Calculated properties

At the HSE06 level, a S-on-F substitution (S_{F}) in hexagonal RbMgF₃ (12k site at (0.17, 0.33, 0.58)) (remark: further charges may be stable) shows a transition level above valence band (+3/+2) of 1.25 eV, a transition level below conduction band (+3/+2) of 8.05 eV, a transition level above valence band (+2/+1) of 1.76 eV, a transition level below conduction band (+2/+1) of 7.54 eV, a transition level above valence band (+1/0) of 3.04 eV and a transition level below conduction band (+1/0) of 6.25 eV.
According to r2SCAN with HSE06 band edges, the bismuth titanium oxide Bi₄Ti₃O₁₂ [Pc] has a n type limit below conduction band of 1.12 eV.
At the r2SCAN+rVV10 level, the (110) facet of CsBrF [I4/mmm] (outermost layer CsBrF, subsurface CsBrF) shows a tensile surface stress averaged over directions of 0.3 N/m.
According to r²SCAN, the (100) facet of double perovskite Ba₂InSbO₆ (outermost layer O, subsurface 2 Ba and, on the other side, outermost layer InSbO₄, subsurface O) has a mean surface energy of 1.19 J/m², a filled surface states above valence top of 0.41 eV, an empty surface states below conduction bottom of 0.66 eV and a mean tensile surface stress averaged over directions of 1.9 N/m.
According to r²SCAN, Al on Zn's site next to a vacancy of Zn in zinc-blende ZnS [F-43m] (remark: the host may rearrange around Al_Zn–v_Zn(+1)) has a transition level above valence band (+1/-1) of 0.14 eV.
According to r2SCAN with HSE06 band edges, an O vacancy (V_{O}) in SrTeO₄ [Pbcn] (position 8d, fractional coordinates 0.21, 0.33, 0.13, growth limit with the lowest E_form for this defect) (remark: further charges may be stable) has a formation energy with Fermi level in mid gap of 0.98 eV.
According to r²SCAN, the (101̄0) facet of titanium tin nitride Ti₆Sn₂N [P3̄m1] (outermost layer TiSn, subsurface 2 Ti) has a surface energy of 1.47 J/m2.
According to r2SCAN+rVV10, a neutral Sc vacancy in CoSc7Br12 [R-3] (site 3b at 0 0 0.5, Sc-rich) has a defect formation energy of 1.58 eV.